Calculated properties

| Crystal | Space group | Theory | Remark | Average electron effective mass [m0] |
|---|---|---|---|---|
| Fr2NbSeI4Cl | I4mm | DFT (PBEsol) | - | 0.71 |
| potassium barium strontium iodide K2BaSrI6 | R3 | LAK | - | 0.36 |
| rubidium potassium silver antimonide RbK2Ag3Sb2 | R-3m | rev-vdW-DF2 | - | 0.25 |
| lithium aluminum disulfide | R-3m | DFT (PBEsol) | - | 0.51 |
| B2NP | P-4m2 | DFT (PBEsol) | doubtful | 0.31 |
| GaAlB2As2P2 | Pm | r2SCAN meta-GGA | - | 0.43 |
| PdSe2Br2Cl4 | P-1 | DFT-LDA | - | 1.23 |
| potassium lithium copper oxide KLi2CuO2 | I4/mmm | HSE06 hybrid DFT | - | 0.81 |
| SrMg2SbBi | P3m1 | PBEsol+D3(BJ) | - | 0.28 |
| francium copper silver oxide Fr2CuAgO4 | Amm2 | DFT (PBEsol) | doubtful: two programs disagree under PBEsol | 2.12 |
| Cs4BiAsSb4 | Fmm2 | r²SCAN-L | doubtful | 1.77 |
| TlZnInI2Br4 | C2 | HSE06 hybrid DFT | - | 0.92 |
| Mg2Hg2STe3 | Pmm2 | DFT (PBEsol) | - | 0.07 |
| CaSnWO6 | P312 | r2SCAN meta-GGA | - | 0.77 |
| In2AlP2As | P3m1 | r2SCAN meta-GGA | - | 0.10 |
| Ca3S2BrCl | Cm | r2SCAN meta-GGA | - | 0.62 |
| MgCdSi2P4 | I-4 | DFT-LDA | - | 0.41 |
| RbK2Cu3AsP | R3m | OFR2 | doubtful | 0.37 |
| rubidium barium thorium selenide Rb2BaThSe4 | P2/m | TASK | - | 1.36 |
| Li2MgSiSe4 | I-4 | OFR2 | - | 0.70 |
| CaSiTeO6 | P312 | r2SCAN meta-GGA | - | 0.56 |
| MgZn3Ge4As8 | P1 | r2SCAN meta-GGA | - | 0.06 |
| Al3PAs2 | Cmc21 | AK13 | doubtful | 0.39 |
| HfSn2GeO8 | Pmmm | r²SCAN+rVV10 | - | 0.28 |